{"formula": "Na7Al3O8", "sg": "P-1", "case": "electrons", "xc": "r2SCAN + spin-orbit coupling", "highest power factor over relaxation time (300 K) [×10¹⁰ W/(m K² s)]": 2.7, "highest power factor over relaxation time (600 K) [×10¹⁰ W/(m K² s)]": 7.7, "highest power factor over relaxation time (900 K) [×10¹⁰ W/(m K² s)]": 14}
{"formula": "Cu₃Sn", "sg": "No. 194", "xc": "r²SCAN", "electron phonon coupling lambda": 0.31, "three lowest branches share of lambda [%]": 36, "superconducting temperature [K]": 0.00, "superconducting temperature anisotropic [K]": 0.00, "Sommerfeld coefficient with phonon enhancement [mJ/(K² mol of formula units)]": 3.1, "states of both spins at Fermi level [per eV per atom]": 0.25, "observed": "Cu3Sn (phase not stated): superconducting temperature = 1.31 K"}
{"formula": "Sr2BiNiO6", "sg": "I4/m", "xc": "r2SCAN+U", "rms displacement along one axis at 298 K (Sr) [Å]": 0.086, "rms displacement along one axis at 298 K (Bi) [Å]": 0.058, "rms displacement along one axis at 298 K (Ni) [Å]": 0.062, "rms displacement along one axis at 298 K (O) [Å]": 0.096}
{"formula": "dithallium tritelluride (Tl₂Te₃)", "sg": "No. 15", "xc": "r2SCAN + spin-orbit coupling", "remark": "The undoped crystal's own electrons and holes change the coefficient by 10 μV/K or more up to 10¹⁸ per cm³ at 600 K and up to 10¹⁹ at 900 K, and the second set's often at heavier doping and lower temperature too. Those values, of which some even have their sign reversed, hang on the gap, and on giving electrons and holes the same relaxation time. r2SCAN usually makes a gap too narrow. HSE06 gives these bands a gap of 0.68 eV", "undoped carriers of each sign (300 K) [per cm³]": 5.9e+14, "undoped carriers of each sign (600 K) [per cm³]": 3.5e+17, "undoped carriers of each sign (900 K) [per cm³]": 4.7e+18}